First-principles data

## c-Si, point defect Cl$_{\mathrm{Si}}$, charge +2, spin 1/2, about C2v symmetry, nucleus: Si with 4 Si at 2.35 to 2.36 Å, 5.68 Å from the atom with the most spin, mean of 4 alike
r2SCAN on HSE06 geometries results
remark: the isotropic part lacks core polarization
²⁹Si isotropic hf coupling (A$_{xx}$ + A$_{yy}$ + A$_{zz}$)/3: -14.3 MHz
anisotropic ²⁹Si hyperfine constant b (A∥ = a + 2b): -1.17 MHz

## beta-N$_4$Si$_3$ (P6$_3$/m), point defect Mn$_{\mathrm{Si}}$, charge 0, spin 3/2, about Cs symmetry, nucleus: Si with 4 N at 1.73 to 1.75 Å, 3.1 Å from the atom with the most spin, mean of 2 alike
DD-PBE0 on HSE06 geometries results
remark: the isotropic part lacks core polarization
²⁹Si isotropic hf coupling (A$_{xx}$ + A$_{yy}$ + A$_{zz}$)/3: -7.77 MHz
anisotropic ²⁹Si hyperfine constant b (A∥ = a + 2b): -0.93 MHz

## α-quartz O$_2$Si (P3$_2$21), point defect P$_{\mathrm{O}}$, charge 0, spin 1/2, about C1 symmetry, nucleus: Si with 3 O at 1.61 to 1.62 Å and 1 P at 2.17 Å, 2.17 Å from the atom with the most spin, mean of 2 alike
DD-PBE0 on HSE06 geometries results
remark: the isotropic part lacks core polarization
²⁹Si isotropic hf coupling (A$_{xx}$ + A$_{yy}$ + A$_{zz}$)/3: 33.6 MHz
anisotropic ²⁹Si hyperfine constant b (A∥ = a + 2b): -1.07 MHz

## 4H-CSi, (Cl$_{\mathrm{C}}$–H$_{\mathrm{i}}$) defect complex, 4H polytype, charge -1, spin 1/2, on the hexagonal site of C, about C1 symmetry, nucleus: Si with 4 C at 1.89 to 1.91 Å and 1 Si at 2.64 Å, 2.64 Å from the atom with the most spin
DD-PBE0 on HSE06 geometries results
remark: rough, as it's sensitive to the k-mesh; the isotropic part lacks core polarization
²⁹Si isotropic hf coupling (A$_{xx}$ + A$_{yy}$ + A$_{zz}$)/3: -2.14 MHz
anisotropic ²⁹Si hyperfine constant b (A∥ = a + 2b): -1.69 MHz